Calculated properties

A surface Hf atom (bonded to 6 O, and to Cl of the adsorbate; 1.8 Å below the adsorbate-free surface's top heavy atom; one of 2 alike) beside intact adsorbed GaCl3 on hydroxylated monoclinic HfO2(-111) surface (2.3 terminal OH/nm², 2.3 bridging OH/nm²) (coverage 0.76 per nm²) was studied in r²SCAN ΔSCF on r²SCAN+rVV10 geometries (remark: its lab check passed, but had no case like this; its calibration, in a metal, may not carry over; less sure for a transition metal in a compound), where its binding energy E_b of the hafnium 4f7/2 level with respect to the vacuum level of the surface without adsorbates (calibrated to one measured line) equals 21.42 eV.